HSE06 hybrid DFT run on monoclinic BiIn₂GaS₆ in P2₁/m, gallium-site magnesium finished: transition level ε(+/-) measured from the VBM = 0.57 eV, transition level ε(+/-) measured down from the CBM = 2.15 eV
r2SCAN+rVV10 run on monoclinic Se₂O₅ in P2₁/c, (101̄)-oriented surface, top layer half a layer of O, then O, O, SeO, half a layer of O and Se, from the bulk band edges finished: ionisation energy = 8.82 eV
r2SCAN with HSE06 band edges run on monoclinic Ba₄Ga₂O₇ in P2₁/c, oxygen-site carbon, site 2a at 0 0 0 finished: number of unpaired electrons in the +4 charge state = 0.00, number of unpaired electrons in the +2 charge state = 0.00, number of unpaired electrons in the +1 charge state = 1, number of unpaired electrons in the 0 charge state = 0.00, number of unpaired electrons in the -1 charge state = 1, number of unpaired electrons in the -2 charge state = 0.00
r2SCAN+rVV10 with HSE06 band edges run on monoclinic GeS in P2₁/m, sulfur-site chlorine, in the growth that favours it most (remark: The perfect crystal gains by a distortion that a defect or a carrier set off in another calculation, so it is probably unstable at 0 K, and these numbers are for the undistorted form) finished: defect formation energy E^f for a mid-gap Fermi level = 0.81 eV